First-principles data

[RPBE//r2SCAN+rVV10] F-terminated α-Al2O3(0001) (15.3 F/nm²), ligand transfer F* + Al(C2H5)3 → C2H5* + AlF(C2H5)2, which hands C2H5 to a top Al atom (originally bonded to 3 O and 3 F), surface area of 1.37 nm² per cell (remark: not checked against measurements; a surface atom is also pulled from its site): reaction energy to the adsorbed products, referenced to the separated reactants, excluding desorption = 0.73 eV
[rev-vdW-DF2] interstitial C atom in the subsurface layers of the Si/Ti-terminated TiSi(210) slab, axes b < c < a, 1.0 C atoms/nm², most stable site 2.15 to 4.3 Å deep: lowest of the three vibrational frequencies of C (host atoms fixed) = 367 cm⁻¹, wavenumber ν̃ of the second highest of three localised carbon vibrations in a static lattice = 626 cm⁻¹, ν_max(C) (highest of 3 modes, fixed host) = 669 cm⁻¹
[self-consistent HSE06 on r2SCAN+rVV10 geometries] TiC(001)/P4mm-BaTiO3(001)/TiC(001) capacitor under short-circuit boundary conditions, 17 cation monolayers (ML), BaO termination, rock-salt TiC lattice-matched to the film by strain, ideal abrupt interfaces, one domain (remark: not checked against measurements; the electrode is strained by up to 8.2%; carriers spilled into the film in r2SCAN+rVV10, so barriers and fields reflect a pinned band edge, not the interface; a hybrid is unreliable in the metal): out-of-plane E-field in the film (negative if depolarizing) = 2.1 MV/cm
[rev-vdW-DF2] hydroxylated monoclinic HfO2(001), with 7.6 bridging OH per nm², ordered monolayer of the silanetriol C10H7F17O3Si (O-H* + R-Si(OH)3 → O-Si(OH)2R* + H2O, R = 1H,1H,2H,2H-perfluorodecyl), 2.53 molecules per nm², 2 per cell (remark: this kind of calculation missed its lab check; such tilts were far too large; the silanes aren't cross-linked): mean chain tilt from the substrate normal = 46.5 degrees
[HSE06 on r2SCAN geometries] bulk BAs (F-43m) in which C substitutes for 6.25% of the B (N_C = 2.3×10²¹ cm⁻³), periodically repeated neutral dopants, lattice constants fixed at the undoped r2SCAN values, no SOC (remark: this method missed its lab check): calculated change in E_g with doping (host-like valence edge to host-like conduction edge) = -0.134 eV
[DFT (r2SCAN)] amorphous gallium-zinc oxide (1:5 Ga:Zn), O atom (bonded to 1 Ga and 3 Zn; 2.91 Å from the defect) (the higher in coupling of 2 such) at interstitial H (charge -1; as a hydroxyl; nearest metals Ga at 2.2 Å, Ga at 2.5 Å, Zn at 2.6 Å, Zn at 2.6 Å and Zn at 2.9 Å) (remark: such values missed their lab check; a learned potential made the glass; it may ionize in a larger cell; metals trap two of the electrons, and in HSE06 such forms are almost never as stable as charge +1): C_Q (e²qQ/h) of ¹⁷O = 2.95 MHz, electric-field-gradient (EFG) asymmetry η = 0.79
[RPBE on r2SCAN geometries] rhodium aluminide (RhAl) (Pm-3m, #221), vacancy-assisted Zn migration, substitutional on the Rh site, paired with V_Rh (remark: not checked against measurements; an upper bound; activation energies built on it missed their lab check): migration barrier in all three dimensions = 3.16 eV, highest saddle-point energy for solute jumps, relative to the most stable solute–vacancy pair = 1.09 eV
[r2SCAN ΔSCF on r2SCAN+rVV10 geometries] clean (001) face of TiSi2 in the C54 structure, Cl atom (in Cl3W; bonded to W, and to Ti of the surface; one of 2 alike) of reacted WCl6 (split into Cl3W (on Si and Ti) and 3 × Cl (on Ti)), surface coverage 0.64 nm⁻² (remark: not checked against measurements; the thin slab distorts; the surface is metastable, as it has a lower form; other products may be lower): ΔBE(Cl 2p3/2) vs. Cl bonded to W in WCl6(g) (adsorbate-free surface work function Φ added) = -2.85 eV, Cl 2p3/2 BE shift, initial-state part (adsorbate-free surface WF added, reference: Cl bonded to W in gas-phase WCl6) = -0.90 eV, Cl 2p3/2 BE shift due to final-state effects, referenced to Cl bound to W in WCl6 vapor (WF of the adsorbate-free surface added to the BE) = -1.95 eV
[r2SCAN-D4/SMD//B3LYP-D4] the aqueous cleavage of the Si-Si bond of SiH2(SiH3)-SiH3 (a cluster model of silicon) by water, no further explicit waters, etchant at 1 mol/L, direct path with no adduct (remark: this method missed its lab check; the change with temperature is unreliable): base-10 logarithm of the per-bond Eyring rate (s⁻¹) in neat water at 80 °C = -13.8, base-10 logarithm of the per-bond Eyring rate (s⁻¹) in neat water at 160 °C = -9.7
[DFT (r2SCAN)] amorphous indium-zinc oxide (5:1 In:Zn), O atom (bonded to 3 In; 3.71 Å from the defect) at an O vacancy holding one H (charge -1; as H on metal; the missing O was bonded to 3 In; nearest metals In at 1.7 Å, In at 1.9 Å, In at 2.3 Å, Zn at 3.0 Å and In at 3.8 Å) (remark: not checked against measurements; a learned potential made the glass; it may ionize in a larger cell; metals trap two of the electrons, and in HSE06 such forms are almost never as stable as charge +1; without the cell's charged background, about 0.2 eV higher per unit of positive charge; with the core hole its sign may differ): initial-state oxygen 1s core-electron binding energy minus its mean value in the film without defects = -0.14 eV, initial-state O 1s core-level binding energy shift relative to the same atom in the defect-free structure = -0.31 eV
[binary-encounter-Bethe (BEB) theory on G0W0 levels//ωB97X-D3(BJ)] gaseous ZrF4(CO), name: carbonyltetrafluorozirconium (remark: not checked against measurements): total electron impact ionisation cross-section at 200 eV = 10.1 Å², total electron impact ionisation cross-section at 500 eV = 6.64 Å², total electron impact ionisation cross-section at 1000 eV = 4.22 Å²
[DFT (r2SCAN)] cubic boron monoarsenide, C_As-C_As pair, charge 0, Cs symmetry, atom: the defect's C with the shorter distance to its nearest B, with 4 B as neighbours (remark: the structure may be metastable in r2SCAN; a nearby empty level may soften the modes too much; further local modes may be missing): highest local vibrational mode (LVM) frequency with only this atom allowed to move = 769 cm⁻¹, Einstein-oscillator wavenumber ν̃_E for one atom vibrating along its second-stiffest axis in an otherwise rigid lattice = 639 cm⁻¹, Einstein-oscillator wavenumber ν̃_E for one atom vibrating along its axis of smallest force constant in an otherwise rigid lattice = 509 cm⁻¹